Simulation summary

Formula, Space group, Case, Method, Remark, Electron effective mass [electron masses]
tetragonal Al5P2As2Sb, I-4m2, -, DFT (PBE), -, 0.38
SrF2, Pnma, -, DFT (LDA), -, 0.47
rhombohedral SnC, R3m, +1.5% biaxial strain in the (0001) plane, DFT (r2SCAN), -, 0.07
proustite (Ag3AsS3), -, +3% uniaxial strain along [0001], DFT (PBEsol), -, 0.46
cubic LaAlO3, -, +2.4% biaxial strain in the (111) plane, rSCAN, -, 0.57
SnGe3Si2N8, Pm, +0.8% uniaxial strain along [010], DFT (PBEsol), -, 0.30
monoclinic ordered Sc0.875Ga0.125N, P2/m, -, DFT (PBE), doubtful: the gap is so narrow that the bands may be inverted, 0.22
Ti5SiN8, F-43m, +2% biaxial strain in the (001) plane, DFT (PBE), -, 0.26
h-BN, P63/mmc, +0.75% uniaxial strain along [0001], rev-vdW-DF2, -, 0.53
monoclinic ZrO2, P21/c, +0.75% biaxial strain in the (001) plane, DFT (LDA), -, 1.39
trigonal YGa2Al3N6, P3m1, +2% biaxial strain in the (11-20) plane, DFT (PBE), -, 0.22
tetragonal TaO2F, P4/mmm, -, DFT (PBE), doubtful, 0.53